Computed values

| formula | symmetry | method | static dielectric constant |
|---|---|---|---|
| GaNbO4 | Cmcm | DFT-r2SCAN | 10.0 |